DFT results

## trigonal discandium carbide (space group P3̄m1, trigonal)
DFT (r2SCAN) results
lowest zone-center optical phonon frequency (negative if imaginary): 203.9 1/cm

## cubic Mg1 Nb1 Ni1 Zn1 (space group F4̄3m, cubic)
SevenNet-l3i5 (machine-learned potential) results
volume: 15.4 Å3/atom

## AlSnO3 (space group P-31m)
MS-PBEl results
calculated electronic band gap: 2.14 eV

## hexagonal Ba1 Cd1 O1 Se1 (space group P6₃mc, hexagonal)
DFT (PBEsol) results
volume: 24.7 Å3/atom